First-principles data

r2SCAN predicts that MoSnSb (P4/mbm) has a net spin moment of 0.00 μB per atom.
r2SCAN gives MgSeO₄·2H₂O (I4̄3d) a net spin moment of 0.00 μB per atom.